[r²SCAN+rVV10] Y4TeSe3 [P6_3/mmc]: shear modulus G = 37.1 GPa, Young's modulus = 96.7 GPa, Poisson coefficient = 0.30, volumetric mass density = 6.00 g/cc, K = 81.2 GPa, universal anisotropic index = 1.4
[DFT-r2SCAN] Cu6InAl6 [Immm]: shear modulus G = 37.4 GPa, Young's modulus = 101 GPa, Poisson coefficient = 0.35, volumetric mass density = 5.90 g/cc, K = 114 GPa, universal anisotropic index = 0.26
[r²SCAN+rVV10] Sr4SiAs4 [P42/nmc]: shear modulus G = 29.8 GPa, Young's modulus = 74.0 GPa, Poisson coefficient = 0.24, volumetric mass density = 4.39 g/cc, K = 47.9 GPa, universal anisotropic index = 0.23
[DFT-r2SCAN] Ba3CaPt2O9 [P-3m1]: shear modulus G = 68.6 GPa, Young's modulus = 176 GPa, Poisson coefficient = 0.28, volumetric mass density = 7.71 g/cc, K = 134 GPa, universal anisotropic index = 0.05
[DFT-r2SCAN] MoSi2-type Au2Al: shear modulus G = 30.2 GPa, Young's modulus = 84.8 GPa, Poisson coefficient = 0.41, volumetric mass density = 14.2 g/cc, K = 148 GPa, universal anisotropic index = 1.5
[DFT-r2SCAN] TaNb4Mo5 [P4/mmm]: shear modulus G = 78.4 GPa, Young's modulus = 211 GPa, Poisson coefficient = 0.35, volumetric mass density = 10.3 g/cc, K = 231 GPa, universal anisotropic index = 0.76
[DFT-r2SCAN] SrCa2Ag2Sn2 [R-3m]: shear modulus G = 26.7 GPa, Young's modulus = 65.5 GPa, Poisson coefficient = 0.23, volumetric mass density = 5.15 g/cc, K = 38.1 GPa, universal anisotropic index = 0.49
[r²SCAN+rVV10] C12H30IN6NaO6 [R-3]: shear modulus G = 7.4 GPa, Young's modulus = 19.3 GPa, Poisson coefficient = 0.30, volumetric mass density = 1.74 g/cc, K = 16.1 GPa, universal anisotropic index = 2.9
[DFT-r2SCAN] V6NiIr [Pm-3]: shear modulus G = 113 GPa, Young's modulus = 292 GPa, Poisson coefficient = 0.29, volumetric mass density = 8.90 g/cc, K = 235 GPa, universal anisotropic index = 0.21
[DFT-r2SCAN] Sc5Pt4In [P4/mmm]: shear modulus G = 39.1 GPa, Young's modulus = 106 GPa, Poisson coefficient = 0.35, volumetric mass density = 9.93 g/cc, K = 117 GPa, universal anisotropic index = 1.1
[DFT-r2SCAN] NiRh4Ga5 [P4/mmm]: shear modulus G = 63.0 GPa, Young's modulus = 171 GPa, Poisson coefficient = 0.36, volumetric mass density = 10.3 g/cc, K = 203 GPa, universal anisotropic index = 0.88
[DFT-r2SCAN] LaRh3Sn2 [P6mm]: shear modulus G = 63.0 GPa, Young's modulus = 162 GPa, Poisson coefficient = 0.29, volumetric mass density = 9.33 g/cc, K = 128 GPa, universal anisotropic index = 0.02